Computed values

We ran ωB97M-V/C-PCM//B3LYP-D4 on the aqueous oxidation of the Si-H bond of Si(OSiH3)2(SiH3)-H (a cluster model of silicon's native oxide) by H2SO5 (3 further explicit waters, etchant at 1 mol/L, its parts already together, multistep oxidation) (remark: this method missed its lab check; a structure keeps a stray imaginary mode) and found that its Gibbs energy of the intermediate relative to the separated reactants (adduct, 25 °C) is 67.2 kJ/mol.